Computed values

monoclinic hafnium oxide (space group P2₁/c), O-site As, 4-coordinate O site, mean O–Hf bond length 2.20 Å, spin-only moments 0 μB (charge +3) and 1 μB (charge +2), charge +2 in a higher-lying local minimum / DD-r2SCAN (remark: it has rearranged away from the named sites; one charge is never the lowest (negative U); from an extrapolated curve; such barriers missed their lab check, and real ones can be far lower) / classical activation energy for electron capture at charge +3, from the CC diagram 0.21 eV
zinc-blende SiGe, vanadium interstitial defect, atomically ordered alloy, net magnetization 2 μB/cell (q = +1), 1 μB/cell (q = 0), metastable structure at q = +1 / hybrid DFT (HSE06) (remark: a lower electronic state was found; the spin is unsure; the carrier changes its orbital on the way; from an extrapolated curve; such barriers missed their lab check, and real ones can be far lower) / classical activation energy for electron capture at charge +1, from the CC diagram 0.01 eV / classical h⁺ capture barrier (CCD curve crossing, q_initial = 0) 2.22 eV
monoclinic zirconia, Zr vacancy, M_tot = 0 μ_B at q = 0, M_tot = 1 μ_B at q = -1 / DFT (r2SCAN) (remark: a lower electronic state was found; one vibration describes it poorly; the host also self-traps holes; such barriers missed their lab check, and real ones can be far lower) / classical h⁺ capture barrier (CCD curve crossing, q_initial = -1) 0.11 eV
beta-Si3N4 (space group P63/m), Cd on Si's site, net spin 1 μB at charge +1 and 2 μB at charge 0 / HISS (remark: the spin is unsure; a lower electronic state was found; one vibration describes it poorly; the carrier changes its orbital on the way; from an extrapolated curve; such barriers missed their lab check, and real ones can be far lower) / classical h⁺ capture barrier (CCD curve crossing, q_initial = 0) 0.61 eV
4H-silicon carbide (space group P6₃mc), N–H complex (N_C–Hᵢ), at the k site of C, total magnetic moment 0 μ_B for q = +2 and 1 μ_B for q = +1 / hybrid DFT (HSE06) (remark: a lower electronic state was found; it has rearranged away from the named sites; one charge is never the lowest (negative U); the pair isn't bound at some charges; one vibration describes it poorly; from an extrapolated curve; such barriers missed their lab check, and real ones can be far lower) / classical activation energy for electron capture at charge +2, from the CC diagram 0.02 eV / Marcus barrier height for electron trapping at the defect with charge +2 0.09 eV / Marcus barrier for hole capture in charge state +1 0.00 eV
C (space group Fd-3m), Al on C's site, net spin 1 μB at charge 0 and 0 μB at charge -1 / DFT (r2SCAN) (remark: the carrier changes its orbital on the way; from an extrapolated curve; such barriers missed their lab check, and real ones can be far lower) / classical h⁺ capture barrier (CCD curve crossing, q_initial = -1) 1.07 eV
monoclinic gallium oxide, C interstitial defect, M_tot = 0 μ_B at q = +2, M_tot = 1 μ_B at q = +1 / DFT (r2SCAN) (remark: one charge is never the lowest (negative U); from an extrapolated curve; such barriers missed their lab check, and real ones can be far lower) / classical activation energy for electron capture at charge +2, from the CC diagram 0.22 eV / Marcus barrier height for electron trapping at the defect with charge +2 0.23 eV
wurtzite gallium nitride, Ga-site W, M_tot = 0 μ_B at q = +3, M_tot = 1 μ_B at q = +2 / DD-r2SCAN (remark: from an extrapolated curve; such barriers missed their lab check, and real ones can be far lower) / classical activation energy for electron capture at charge +3, from the CC diagram 0.83 eV
diamond cubic silicon, Cd interstitial defect, total magnetic moment 1 μB for q = +1 and 0 μB for q = 0, metastable configuration at q = +1 / DD-r2SCAN (remark: one charge is never the lowest (negative U); one vibration describes it poorly; such barriers missed their lab check, and real ones can be far lower) / classical h⁺ capture barrier (CCD curve crossing, q_initial = 0) 0.17 eV
wurtzite aluminum nitride, Y–vacancy complex (Y_Al–V_Al), total magnetic moment 2 μB for q = -1 and 1 μB for q = -2, metastable configuration at q = -1 / DD-r2SCAN (remark: the carrier changes its orbital on the way; from an extrapolated curve; such barriers missed their lab check, and real ones can be far lower) / classical h⁺ capture barrier (CCD curve crossing, q_initial = -2) 1.28 eV
α-quartz SiO2 (space group P3221), interstitial H next to interstitial H, net spin 1 μB at charge -1 and 0 μB at charge -2 / DFT (r2SCAN) (remark: one charge is never the lowest (negative U); the pair isn't bound at some charges; one vibration describes it poorly; such barriers missed their lab check, and real ones can be far lower) / classical activation energy for electron capture at charge -1, from the CC diagram 0.08 eV / Marcus barrier height for electron trapping at the defect with charge -1 0.04 eV / Marcus barrier for hole capture in charge state -2 0.74 eV
alpha-Al2O3 (space group R-3c), Ir on Al's site, net spin 1 μB at charge -1 and 2 μB at charge -2 / HISS (remark: one charge is never the lowest (negative U); the spin is unsure; such barriers missed their lab check, and real ones can be far lower) / classical activation energy for electron capture at charge -1, from the CC diagram 0.01 eV
zinc-blende indium phosphide (space group F-43m), H interstitial defect, total magnetic moment 1 μB for q = 0 and 0 μB for q = -1, metastable configuration at q = 0 / hybrid DFT (HSE06) (remark: one charge is never the lowest (negative U); such barriers missed their lab check, and real ones can be far lower) / classical activation energy for electron capture at charge 0, from the CC diagram 0.11 eV / Marcus barrier height for electron trapping at the defect with charge 0 0.08 eV / Marcus barrier for hole capture in charge state -1 0.00 eV
bixbyite indium oxide, In-site Ni, on In bonded to 6 O at 2.18 Å on average, magnetization 1 μB per cell at charge 0 and 2 μB per cell at charge -1 / DFT (r2SCAN) (remark: the host also self-traps holes; from an extrapolated curve; such barriers missed their lab check, and real ones can be far lower) / classical h⁺ capture barrier (CCD curve crossing, q_initial = -1) 0.10 eV
InGaZnO4 (space group P2/m), S on O's site, with its cations ordered, on the O site with 2 Ga + 2 Zn neighbours at a mean 1.99 Å, net spin 1 μB at charge +3 and 0 μB at charge +2, in a metastable form at charge +3 / DFT (r2SCAN) (remark: one charge is never the lowest (negative U); an unsure charge correction; one charge would lose its carrier to a band; such barriers missed their lab check, and real ones can be far lower) / classical activation energy for electron capture at charge +3, from the CC diagram 1.14 eV / classical h⁺ capture barrier (CCD curve crossing, q_initial = +2) 0.57 eV
wurtzite zinc oxide (space group P6₃mc), oxygen divacancy (V_O–V_O), M_tot = 0 μ_B at q = +2, M_tot = 1 μ_B at q = +1 / HISS (remark: one charge is never the lowest (negative U); such barriers missed their lab check, and real ones can be far lower) / classical h⁺ capture barrier (CCD curve crossing, q_initial = +1) 0.54 eV